Simulation summary

According to PBEsol, HfSn3O8 (Cmmm) (at a pressure of 4.5 GPa) has an electron band mass of 0.21 m0.

According to vdW-DF-cx, ordered In0.25Ga0.75S (P3m1) (under biaxial strain of -1% in the (0001) plane) has an electron band mass of 0.63 m0.

At the PBEsol level, LiBiHfTiO6 (F-43m) (remark: doubtful) shows an electron band mass of 0.28 m0.

At the r2SCAN level, ordered In0.4Al0.6N (R-3m) (under biaxial strain of +2.4% in the (0001) plane) shows an electron band mass of 0.21 m0.

At the PBE level, alpha-CsPbBr3 (-1.6% strain applied along the [111] axis) (remark: doubtful: the result may have an error that comes from the set-up or the analysis) shows an electron band mass of 0.23 m0.

At the GLLB-SC level, GeSi2O6 (C2) shows an electron band mass of 0.58 m0.

According to GFN1-xTB (tight binding), ordered W0.75Mo0.25Se2 (P-6m2) (remark: doubtful) has an electron band mass of 0.93 m0.

According to LAK, AlIn3PAs3 (Pm) (at a pressure of 6 GPa) has an electron band mass of 0.13 m0.

According to GLLB-SC, Ca2OF2 (Cmmm) (at 3 GPa) has an electron band mass of 0.69 m0.

According to PBE, TaSbO5 (I4mm) (at a pressure of 5 GPa) (remark: doubtful) has an electron band mass of 1.21 m0.

At the PBE level, HfTi2Ni3Sn3 (Imm2) (+1.6% strain applied along the [001] axis) (remark: doubtful) shows an electron band mass of 0.71 m0.

At the PBE+D4 level, Ga4TeSeS2 (R3m) shows an electron band mass of 0.13 m0.

According to PBEsol, ordered SnS1.25Se0.75 (Cm) (+1.6% strain applied along the [100] axis) has an electron band mass of 0.36 m0.

At the PBE level, TiSiS4 (P2) shows an electron band mass of 1.00 m0.

At the PBE+D3(BJ) level, In2SbBr (Cm) shows an electron band mass of 0.21 m0.

At the r2SCAN+D3(BJ) level, ordered Ga0.625Al0.375Se (P3m1) (under biaxial strain of +2% in the (0001) plane) shows an electron band mass of 0.53 m0.